Computed values

According to DFT-HSE06, Cd5HgTe6 (P1) has an a of 4.644 Å, a lattice parameter b of 8.036 Å and a length of lattice vector c of 12.28 Å.
According to DFT-HSE06, ordered KLiSe0.5Te0.5 (P4mm) has an a of 4.661 Å and a length of lattice vector c of 7.507 Å.
According to DFT-PBEsol, Pb on the Sn site (Pb_Sn) in In6Sn (R-3) (1 of 5 replaced) has an a of 14.11 Å, a length of lattice vector c of 3.179 Å, an average bond length at the dopant site (8 nearest neighbors) of 3.315 Å and a change in cell volume per atom of 0.362 %.
At the DFT-r2SCAN level, Te on the Si site (Te_Si) (site 4 of 5) in 15R-SiC (1 of 35 replaced) shows an a of 3.102 Å, a length of lattice vector c of 37.79 Å, an average bond length at the dopant site (4 nearest neighbors) of 2.152 Å and a change in cell volume per atom of 1.566 %.
According to DFT-r2SCAN, Te substituting for Cl in Cs2NbClI5 (I4mm) (1 in 4) has an a of 8.254 Å, a length of lattice vector c of 11.39 Å, an average distance from the dopant site to its nearest neighbor of 2.539 Å and a change in cell volume per atom of 0.736 %.
At the DFT-r2SCAN level, Fe substituting for Ti (site 4 of 7) in HfTi7C4N4 (R3m) (4.76% Fe) shows an a of 3.061 Å, a length of lattice vector c of 59.80 Å, an average bond length at the dopant site (6 nearest neighbors) of 2.194 Å and a change in cell volume per atom of 0.072 %.
According to DFT-r2SCAN, CaZr3N4 (P63/mmc) has an a of 3.266 Å and a length of lattice vector c of 21.88 Å.
At the DFT-r2SCAN level, ordered Sn0.2Ge0.8 (Imma) shows an a of 4.139 Å, a lattice parameter b of 4.139 Å and a length of lattice vector c of 29.40 Å.
At the DFT-r2SCAN level, Bi on the Ge site (Bi_Ge) (site 2 of 4) in SnSi2Ge3 (P-4m2) (1 of 12 replaced) shows an a of 4.104 Å, a length of lattice vector c of 17.36 Å, an average bond length at the dopant site (4 nearest neighbors) of 2.696 Å and a change in cell volume per atom of 3.236 %.
According to DFT-r2SCAN, Ti on the Zr site (Ti_Zr) (next to 3 Ir and 4 P) in Zr2IrP (P-1) (1 of 16 replaced) has an a of 3.809 Å, a lattice parameter b of 5.303 Å, a length of lattice vector c of 7.572 Å, an average bond length at the dopant site (7 nearest neighbors) of 2.754 Å and a change in cell volume per atom of -0.847 %.
According to DFT-r2SCAN, hR24-WB3 (R-3m) has an a of 5.197 Å and a length of lattice vector c of 9.378 Å.
At the DFT-PBEsol level, Nb substituting for Mn in L12 MnPt3 (Pm-3m) (1 in 8) shows an a of 3.883 Å, an average bond length at the dopant site (12 nearest neighbors) of 2.746 Å and a change in cell volume per atom of 0.849 %.